Formula	Symmetry	Case	Method	Result
TiAu2	I4/mmm, #139	Rh replacing Ti (Rh_{Ti}), 1/9 substitution	DFT (r2SCAN)	density of electronic states g(E) within roughly 0.4 eV on either side of the Fermi level 0.585 states/eV per atom; spin polarization around the Fermi energy 21.65 %; largest single-site spin moment (m_max) 0.849 Bohr magnetons
MoIr6Rh	P-6m2, #187	neutral antisite Rh on the Ir sublattice (Rh_{Ir}) (site 1 of 2), periodic cell with 24 atoms	optB88-vdW	density of electronic states g(E) within roughly 0.4 eV on either side of the Fermi level 1.016 states/eV per atom
ZrNbCAs	P-3m1, #164	neutral antisite As on the C sublattice (As_{C}) (next to 6 Zr), periodic cell with 32 atoms	hybrid DFT (HSE06)	density of electronic states g(E) within roughly 0.4 eV on either side of the Fermi level 0.218 states/eV per atom
Sc3O	R-3c, #167	-	TM	density of electronic states g(E) within roughly 0.4 eV on either side of the Fermi level 1.096 states/eV per atom